DFT results

Within LDA, a P substitutional on Te (site 2 of 2) in In4Te2SeS [R3m, rhombohedral] (1 in every 8 substituted) (remark: doubtful: it includes the strain energy of another functional's geometry) is found to have a substitution energy of 1.01 eV. Within LAK, an Ir substitutional on Al (site 1 of 4) in kyanite (Al2SiO5) [P-1, triclinic] (1 in every 8 substituted) (remark: doubtful: it includes the strain energy of another functional's geometry) is found to have a substitution energy of 7.57 eV. Within HSE06, an Ag substitutional on Al in H-phase AlTi2C (1 in every 8 substituted) is found to have a substitution energy of 1.46 eV. Within PET-OMat-S (machine-learned potential), a Ga substitutional on Cu (site 1 of 2) in AlCu3 [Pmmn, orthorhombic] (1 in every 24 substituted) is found to have a substitution energy of 0.08 eV.